Q: What does r²SCAN+rVV10 give for Co_6 cluster on graphene (most favorable stacked or standing-up configuration)?
A: The shortest Co-Co distance within the cluster is 2.26 Å, the shortest distance to a surface C atom is 2.11 Å, the net Bader charge on the cluster is 0.89 e, the net Hirshfeld spin moment on the cluster is 12.7 μB and the adhesion energy against the free cluster frozen in this shape (positive if bound) is 1.39 eV.

Q: What does r²SCAN+rVV10 give for a Cl atom (in Cl3Hf; bonded to Hf; accepting an H bond from O) of the adsorbed product of the step O-H* + HfCl4 → O-HfCl3* + HCl on hydroxylated bixbyite Y2O3(111), with 3.1 bridging OH per nm² (coverage 0.52 per nm²) (remark: the product may have lower forms)?
A: The bond length Cl-Hf is 2.41 Å, the hydrogen-bond length from H to its acceptor (accepted from O) is 2.34 Å and the height above the adsorbate-free surface's top heavy atom is 2.5 Å.

Task: estimate the r2SCAN result for the N–vacancy complex (NAs–VAs) in zinc-blende gallium arsenide (charge -1, C1 symmetry, atom: the defect's N, with 4 Ga as neighbours).
Answer: single-atom (Einstein) wavenumber (stiffest axis, with all other atoms held) 458 cm-1, single-atom (Einstein) wavenumber (middle axis, with all other atoms held) 446 cm-1 and single-atom (Einstein) wavenumber (softest axis, with all other atoms held) 396 cm-1

Task: estimate the HSE06-D3(BJ)//r²SCAN+rVV10 result for the etch step *Al + *NH2 + HCl(g) + H2O(g) → *Al-Cl + H2O(g) + NH3(g) (HCl turning NH2 into NH3, with H2O as the proton's relay) on AlN(0001) surface with 3/4 ML NH2 and 1/4 ML NH3 atop the surface Al atoms (simulation cell with a 1.00 nm² cross-section parallel to the surface) (remark: not checked against measurements; the polar slab has an unscreened field).
Answer: activation barrier (from an intermediate) 1.37 eV, transition-state energy (relative to the separated reactants) -0.38 eV and reverse barrier (from the adsorbed products) 1.44 eV

Task: estimate the B3LYP-D4/C-PCM result for the first transition state in the aqueous cleavage of the Si-H bond of Si(SiH3)3-H (a cluster model of silicon) by water (3 further explicit waters, in pure water, associative path; at this point: Si-O forms and 2 H transfers).
Answer: Si-H distance (bond to the leaving group) 1.495 Å, magnitude of the imaginary frequency 323 cm-1, Si-O distance (forming bond) 1.920 Å and angle between the forming bond and the bond to the leaving group 85 degrees

Task: estimate the transition-state theory on rev-vdW-DF2//r²SCAN+rVV10 result for tetrakis(dimethylamido)hafnium adsorbed on a full inhibitor layer of bis(dimethylamino)dimethylsilane (bound by SiMe2(NMe2)2 + H* → SiC4H12N* + C2H7N; 2.3 per nm²), less one molecule per cell, on hydroxylated monoclinic ZrO2(-111), with 4.5 bridging OH per nm² (1.33 nm² cell, gas at 10 Pa) (remark: not checked against measurements; with estimated vibrations).
Answer: log10 of the equilibrium fractional coverage by the intact molecule, ignoring reactions (250 °C) -7.8

Task: estimate the r²SCAN+rVV10 result for wurtzite-structure Ga0.75Sc0.25N with 2.08% of its cation sites occupied by B (σ = 0, Ga35Sc12BN48 SQS (one configuration), homogeneous P reversal, wurtzite → h-BN-like → inverted wurtzite) (remark: not checked against measurements).
Answer: switching barrier 261.4 meV per formula unit and energy of the reversed state relative to the start, with the dopants left in place -0.3 meV per formula unit

Q: What does DLPNO-CCSD(T)/CBS//B3LYP-D4 plus ωB97M-V/SMD solvation give for the aqueous-phase reaction of H3PO4 with SiH(SiH3)(OH)-SiH3 (Si cluster model) that breaks the Si-Si bond (with 3 extra water molecules treated explicitly, 1 mol L⁻¹ etchant, direct pathway involving no adduct) (remark: this method missed its lab check)?
A: The Gibbs energy of the reactant complex relative to the separated reactants (25 °C) is 29.3 kJ/mol, the Gibbs energy of the transition state relative to the separated reactants (Si-O forms, Si-Si breaks and 2 H transfers, 25 °C) is 122.9 kJ/mol and the Gibbs energy of the product complex relative to the separated reactants (25 °C) is -65.5 kJ/mol.